Computed values

ωB97X-D3(BJ) predicts that the gas-phase protolysis CoCl2 + HN(CH3)2 → Co(N(CH3)2)Cl + HCl has a molar reaction entropy ΔrS at T = 298 K and p = 1 bar of 6.2 J/(mol K) and a ΣZPE(products) − ΣZPE(reactants) of -15.6 kJ/mol.
ωB97X-D3(BJ) gives BBr3 + SiH2Cl2 → BBr2SiHCl2 + HBr (silylation, gas phase) a molar reaction entropy ΔrS at T = 298 K and p = 1 bar of 4.2 J/(mol K) and a ΣZPE(products) − ΣZPE(reactants) of -5.7 kJ/mol.
ωB97X-D3(BJ) gives the gas-phase ligand exchange Si(OCH3)4 + SiH3N(CH3)2 → Si(N(CH3)2)(OCH3)3 + SiH3OCH3 a molar reaction entropy ΔrS at T = 298 K and p = 1 bar of 4.4 J/(mol K) and a ΣZPE(products) − ΣZPE(reactants) of 0.0 kJ/mol.
ωB97X-D3(BJ) gives the gas-phase protolysis ScBr2F + HF → ScBrF2 + HBr a molar reaction entropy ΔrS at T = 298 K and p = 1 bar of 5.4 J/(mol K) and a ΣZPE(products) − ΣZPE(reactants) of -5.7 kJ/mol.
ωB97X-D3(BJ) predicts that the protolytic elimination of HF from MoF5 + N2H4 to form Mo(NH2NH)F4 in the gas phase has a molar reaction entropy ΔrS at T = 298 K and p = 1 bar of -33.1 J/(mol K) and a ΣZPE(products) − ΣZPE(reactants) of -4.2 kJ/mol.
ωB97X-D3(BJ) predicts that the exchange reaction TaH2(CH3O)3(g) + SiH4(g) → TaH3(CH3O)2(g) + SiH3OCH3(g) has a molar reaction entropy ΔrS at T = 298 K and p = 1 bar of 32.5 J/(mol K) and a ΣZPE(products) − ΣZPE(reactants) of 0.4 kJ/mol.
ωB97X-D3(BJ) gives the protolytic elimination of CH4 from Sn(CH3)4 + HBr to form Sn(CH3)3Br in the gas phase a molar reaction entropy ΔrS at T = 298 K and p = 1 bar of 1.4 J/(mol K) and a ΣZPE(products) − ΣZPE(reactants) of 10.2 kJ/mol.
ωB97X-D3(BJ) predicts that the gas-phase protolysis Pt(CH3)3Cp + N2H4 → Pt(NH2NH)(CH3)2Cp + CH4 has a molar reaction entropy ΔrS at T = 298 K and p = 1 bar of -35.0 J/(mol K) and a ΣZPE(products) − ΣZPE(reactants) of -4.3 kJ/mol.
ωB97X-D3(BJ) gives the protolytic elimination of HI from SiH2I2 + CH3SH to form SiH2ISCH3 in the gas phase a molar reaction entropy ΔrS at T = 298 K and p = 1 bar of -9.2 J/(mol K) and a ΣZPE(products) − ΣZPE(reactants) of -5.4 kJ/mol.
ωB97X-D3(BJ) gives the gas-phase abstraction Ni(EtCp)2 + CH3 → Ni(cyclo[C(CHCH3)CHCHCHCH])(EtCp) + CH4 a molar reaction entropy ΔrS at T = 298 K and p = 1 bar of -17.1 J/(mol K) and a ΣZPE(products) − ΣZPE(reactants) of 8.8 kJ/mol.
ωB97X-D3(BJ) gives the protolytic elimination of HCl from WCl4I + HI to form WCl3I2 in the gas phase a molar reaction entropy ΔrS at T = 298 K and p = 1 bar of -4.0 J/(mol K) and a ΣZPE(products) − ΣZPE(reactants) of 2.0 kJ/mol.
ωB97X-D3(BJ) gives the protolytic elimination of CH4 from Ta(CH3)Cl4 + HCl to form TaCl5 in the gas phase a molar reaction entropy ΔrS at T = 298 K and p = 1 bar of -21.5 J/(mol K) and a ΣZPE(products) − ΣZPE(reactants) of 9.6 kJ/mol.